Computed values

| crystal | case | method | remark | κL (300 K, massless defect, IFC perturbation only) [W m-1 K-1] |
|---|---|---|---|---|
| cubic In2O3 | interstitial sodium, charge +1, no free-carrier scattering, 1e20 defects/cm³ | HSE06 (partly with r2SCAN force constants) + T-matrix and Boltzmann transport | the same calculation in r2SCAN missed its lab check on dopants that give free carriers; the defect's scattering is probably a little low | 11.7 |